Calculated properties

[HSE06 ΔSCF on r2SCAN+rVV10 geometries] (0001) surface of α-quartz (SiO2) with 9.7 geminal silanol groups per nm², C atom (in C12H33N4Zr; bonded to 3 H and N; one of 4 alike) of reacted Zr(NEtMe)4 (turned into C12H33N4Zr (with H from the slab, on O)), surface concentration Γ = 0.70 nm⁻² (remark: its lab check passed, but had no case like this; other products may be lower): C 1s XPS binding energy referred to the vacuum level of the surface before adsorption and calibrated to a single measured peak = 290.69 eV
[PBEsol ΔSCF on r2SCAN+rVV10 geometries] Ru(0001) slab with an ordered (2×2) overlayer of O adatoms in threefold hcp positions (¼ monolayer), C atom (in C2H6N; bonded to 3 H and N; C-N 1.47 Å) of the adsorbed product of the step Ti(NMe2)4 → Ti(NMe2)3* + NMe2*, surface concentration Γ = 0.99 nm⁻² (remark: its lab check passed, but had no case like this; the product may have lower forms): C 1s binding energy (referenced to the Fermi level, calibrated to one measured line) = 285.23 eV
[r2SCAN ΔSCF on r2SCAN+rVV10 geometries] O-covered Ir(111) (0.25 ML, fcc sites, 2×2), C atom (in C2H5Ga; bonded to 3 H and C) of reacted GaEt3 (split into C2H5Ga (on Ir and O), C2H5 (on O) and C2H5 (on Ir)), surface concentration Γ = 0.98 nm⁻² (remark: its lab check passed, but had no case like this; other products may be lower): C 1s binding energy (referenced to the Fermi level, calibrated to one measured line) = 284.03 eV
[PBEsol ΔSCF on r2SCAN+rVV10 geometries] amorphous InGaZnO4 with 6.9 OH groups/nm², C atom (bonded to 3 H and Al; C-Al 2.00 Å; one of 2 alike) of intact adsorbed AlMe3, surface concentration Γ = 0.86 nm⁻² (remark: its lab check passed, but had no case like this; one small patch, and a learned potential made the glass; the surface is metastable, as it has a lower form; at best metastable, as a reacted form is lower): C 1s XPS binding energy referred to the vacuum level of the surface before adsorption and calibrated to a single measured peak = 287.90 eV
[RPBE ΔSCF on r2SCAN+rVV10 geometries] bare (110)-oriented molybdenum surface, C atom (in CH3; bonded to 3 H, and to 3 Mo of the surface) of the adsorbed product of the step AlMe3 → AlMe2* + Me*, surface concentration Γ = 0.89 nm⁻² (remark: its lab check passed, but had no case like this; the product may have lower forms): C 1s binding energy (referenced to the Fermi level, calibrated to one measured line) = 284.30 eV
[r2SCAN ΔSCF on r2SCAN+rVV10 geometries] Si(100)-2×1 surface saturated with H–Si–Si–OH dimers, all oriented the same way within a row, C atom (bonded to 3 H and N; one of 10 alike) of intact adsorbed Ta(NMe2)5, surface concentration Γ = 0.85 nm⁻² (remark: its lab check passed, but had no case like this): C 1s XPS binding energy referred to the vacuum level of the surface before adsorption and calibrated to a single measured peak = 289.77 eV
[PBEsol ΔSCF on r2SCAN+rVV10 geometries] Al2O3(0001) (α phase, clean surface), C atom (bonded to H and 2 C) of intact adsorbed thiophene, surface concentration Γ = 0.73 nm⁻² (remark: its lab check passed, but had no case like this): C 1s XPS binding energy referred to the vacuum level of the surface before adsorption and calibrated to a single measured peak = 290.58 eV
[r2SCAN ΔSCF on r2SCAN+rVV10 geometries] surface-hydroxylated m-HfO2(-111) (2.3 OH_t and 2.3 OH_br per nm²), C atom (in C5H7O2; bonded to 3 H and C; one of 2 alike) of reacted acetylacetone (enol) (split into C5H7O2 (on Hf) and H (on O)), surface concentration Γ = 0.76 nm⁻² (remark: its lab check passed, but had no case like this; other products may be lower): C 1s XPS binding energy referred to the vacuum level of the surface before adsorption and calibrated to a single measured peak = 290.36 eV
[RPBE ΔSCF on r2SCAN+rVV10 geometries] gaseous (tert-butylimido)tris(diethylamido)niobium (Nb(NtBu)(NEt2)3), C atom (bonded to N and 3 C), isolated, in vacuum (remark: its lab check passed, but lacked some of these elements): C 1s core-electron binding energy (CEBE) relative to vacuum after calibration to a single measured line = 290.75 eV, carbon 1s core-electron binding energy shift (ΔCEBE) from C bonded to 4 H in gaseous CH4 = -0.09 eV
[r2SCAN ΔSCF on r2SCAN+rVV10 geometries] Si0.5Ge0.5(100)(2×1) surface with one hydrogen atom bonded to each end of every dimer, C atom (in CH3O2; bonded to 2 H and 2 O) of reacted HCOOH (turned into CH3O2 (with H from the slab, on Si)), surface concentration Γ = 0.82 nm⁻² (remark: one random arrangement of the alloy; other products may be lower): C 1s XPS binding energy referred to the vacuum level of the surface before adsorption and calibrated to a single measured peak = 292.51 eV
[PBEsol ΔSCF on r2SCAN+rVV10 geometries] distorted form of the adsorbate-free c-TaN(100) surface, C atom (in C3H9Si; bonded to 3 H and Si; one of 3 alike) of reacted SiMe3(NMe2) (split into C3H9Si (on N) and C2H6N (on Ta)), surface concentration Γ = 0.65 nm⁻² (remark: its lab check passed, but had no case like this; the thin slab distorts; the surface is metastable, as it has a lower form; the slab is probably too thin, so it may be 0.4 eV off; other products may be lower): C 1s binding energy (referenced to the Fermi level, calibrated to one measured line) = 284.97 eV
[r2SCAN ΔSCF on r2SCAN+rVV10 geometries] hydroxylated anatase TiO2(001) at a terminal OH coverage of 4.7 nm⁻², C atom (in C6H18N3Ti; bonded to 3 H and N; one of 6 alike) of the adsorbed product of the step O-H* + Ti(NMe2)4 → O-Ti(NMe2)3* + HNMe2, surface concentration Γ = 0.78 nm⁻² (remark: its lab check passed, but had no case like this; the real surface's full reconstruction is left out; the product may have lower forms): C 1s XPS binding energy referred to the vacuum level of the surface before adsorption and calibrated to a single measured peak = 290.63 eV
[RPBE ΔSCF on r2SCAN+rVV10 geometries] bare (111)-oriented copper surface, C atom (bonded to 3 C, and to Cu of the surface) of intact adsorbed benzaldehyde, surface concentration Γ = 1.14 nm⁻² (remark: its lab check passed, but had no case like this): C 1s binding energy (referenced to the Fermi level, calibrated to one measured line) = 284.54 eV
[PBEsol ΔSCF on r2SCAN+rVV10 geometries] hydroxylated wurtzite ZnO(0001), with 5.6 bridging OH per nm², C atom (in C2H5S; bonded to 3 H and C) of reacted EtSH (split into C2H5S (on Zn) and H (on O)), coverage 0.92 per nm² (remark: its lab check passed, but had no case like this; the slab has an unscreened polarization field; the slab's own field lowers the top's lines by roughly 0.2 eV against the substrate's; other products may be lower): C 1s XPS binding energy referred to the vacuum level of the surface before adsorption and calibrated to a single measured peak = 288.50 eV
[PBEsol ΔSCF on r2SCAN+rVV10 geometries] bare (110) face of InP, C atom (in C3H9Si; bonded to 3 H and Si; one of 3 alike) of the adsorbed product of the step SiMe3(NMe2) → SiMe3* + NMe2*, surface concentration Γ = 0.68 nm⁻² (remark: its lab check passed, but had no case like this; the product may have lower forms): C 1s XPS binding energy referred to the vacuum level of the surface before adsorption and calibrated to a single measured peak = 288.87 eV
[PBEsol ΔSCF on r2SCAN+rVV10 geometries] gaseous (1,5-cyclooctadiene)(ethylcyclopentadienyl)iridium (Ir(EtCp)(cod)), C atom (bonded to H, 2 C and Ir; C-C 1.42 to 1.44 Å, C-Ir 2.28 Å; one of 2 alike), isolated, in vacuum (remark: its lab check passed, but lacked some of these elements): C 1s core-electron binding energy (CEBE) relative to vacuum after calibration to a single measured line = 290.06 eV, carbon 1s core-electron binding energy shift (ΔCEBE) from C bonded to 4 H in gaseous CH4 = -0.78 eV
[PBEsol ΔSCF on r2SCAN+rVV10 geometries] bare Ge(100), with buckled dimers (p(2×2)), C atom (bonded to H, N and C; one of 2 alike) of intact adsorbed pyridine, coverage 0.78 per nm² (remark: less sure, as electrons probably drifted into a level that the hole pulls down): C 1s XPS binding energy referred to the vacuum level of the surface before adsorption and calibrated to a single measured peak = 290.50 eV
[RPBE ΔSCF on r2SCAN+rVV10 geometries] clean C54-TiSi2(001), C atom (bonded to H, 2 C and Ru; one of 4 alike) of intact adsorbed RuCp2, surface concentration Γ = 0.64 nm⁻² (remark: its lab check passed, but had no case like this; the thin slab distorts; the surface is metastable, as it has a lower form; partly dissociated, with a bond stretched by over 18%): C 1s binding energy (referenced to the Fermi level, calibrated to one measured line) = 284.82 eV
[PBEsol ΔSCF on r2SCAN+rVV10 geometries] bare (0001)-oriented cobalt surface, C atom (in C2H5S; bonded to 3 H and C) of the adsorbed product of the step EtSH → SEt* + H* (EtSH dissociates at a bond to H), surface concentration Γ = 1.19 nm⁻² (remark: its lab check passed, but had no case like this; the product may have lower forms; the hole is probably overscreened in this small cell): C 1s binding energy (referenced to the Fermi level, calibrated to one measured line) = 284.76 eV
[RPBE ΔSCF on r2SCAN+rVV10 geometries] bare (110) face of NiAl, C atom (bonded to 2 H, N and C) of intact adsorbed HNEtMe, surface concentration Γ = 1.08 nm⁻² (remark: its lab check passed, but had no case like this; the hole is probably overscreened in this small cell): C 1s binding energy (referenced to the Fermi level, calibrated to one measured line) = 286.07 eV
[PBEsol ΔSCF on r2SCAN+rVV10 geometries] gaseous trichloro(propyl)silane (Si(nPr)Cl3), C atom (bonded to 2 H, C and Si), isolated molecule: C 1s core-electron binding energy (CEBE) relative to vacuum after calibration to a single measured line = 290.70 eV, carbon 1s core-electron binding energy shift (ΔCEBE) from C bonded to 4 H in gaseous CH4 = -0.14 eV
[RPBE ΔSCF on r2SCAN+rVV10 geometries] bare (110) face of RuAl, C atom (bonded to 3 H and S) of intact adsorbed MeSH, surface concentration Γ = 1.00 nm⁻² (remark: its lab check passed, but had no case like this; at best metastable, as a reacted form is lower): C 1s binding energy (referenced to the Fermi level, calibrated to one measured line) = 284.99 eV
[r2SCAN ΔSCF on r2SCAN+rVV10 geometries] pristine (-111) facet of m-ZrO2, C atom (bonded to 2 O and C, and to O of the surface) of intact adsorbed acetic acid, surface concentration Γ = 0.75 nm⁻² (remark: its lab check passed, but had no case like this; at best metastable, as a reacted form is lower): C 1s XPS binding energy referred to the vacuum level of the surface before adsorption and calibrated to a single measured peak = 294.45 eV
[PBEsol ΔSCF on r2SCAN geometries] m-HfO2(010) with TiN(001) top and bottom electrodes and 3.7 additional O atoms per nm², added C atom (bonded to 5 Ti at 2.08 to 2.13 Å; in the electrode's outer plane) at C on N's site (in the electrode's outer plane) in a stack (remark: atoms' shifts narrowly missed their lab check; one small model of the interface; the oxide's binding energies are probably too high): C 1s binding energy relative to the Fermi level, calibrated to one measured line = 282.25 eV
[HSE06 ΔSCF on r2SCAN+rVV10 geometries] bare (0001)-oriented β-Si3N4 surface, C atom (in C2H3O; bonded to O and C, and to N of the surface) of reacted acetic acid (split into C2H3O (on N and Si) and OH (on Si)), surface concentration Γ = 0.67 nm⁻² (remark: its lab check passed, but had no case like this; the surface is metastable, as it has a lower form; other products may be lower; less sure, as electrons probably drifted into a level that the hole pulls down): C 1s XPS binding energy referred to the vacuum level of the surface before adsorption and calibrated to a single measured peak = 294.45 eV